Calculated properties

Formula	Space group	Case	Functional	Remark	Axial hyperfine parameter b of ⁹¹Zr (defined by A∥ = a + 2b) [MHz]
monoclinic zirconium dioxide	-	substitutional La on the Zr site neighboring an O vacancy, charge +2, spin 1/2, on the O site with 3 Zr at a mean 2.09 Å, about C1 symmetry, nucleus: Zr with 7 O at 2.04 to 2.62 Å, 2.62 Å from the atom with the most spin	r2SCAN on HSE06 geometries	the isotropic part lacks core polarization; in a test radical the isotropic part was over 25% off the all-electron value	-0.26
HZO (HfZrO4)	Pc, #7	substitutional Mg on the Hf site neighboring substitutional N on the O site, polar orthorhombic phase, Hf and Zr in alternate (001) planes, charge +2, spin 1/2, on the O site with 2 Hf and 1 Zr at a mean 2.11 Å, about C1 symmetry, nucleus: Zr with 7 O at 2.09 to 2.29 Å, 3.02 Å from the atom with the most spin	PBEsol on HSE06 geometries	the isotropic part lacks core polarization	-3.99